DFT results

formula; case; functional; remark; core-level Pt 4f7/2 binding energy (from the Fermi level, calibrated to one measured line) [eV]; core-level Pt 4f7/2 binding-energy shift (relative to the substrate's own line) [eV]
bare (111)-oriented platinum surface; "surface Pt atom (bonded to H and 9 Pt, and to As of the adsorbate; 0.1 Å above the adsorbate-free surface's top heavy atom) beside reacted AsH3 (split into As (on Pt) and 3 × H (on Pt)), adsorbed at an areal density of 0.94/nm²"; RPBE ΔSCF on r2SCAN+rVV10 geometries; "its lab check passed, but had no case like this; other products may be lower"; 71.40; 0.34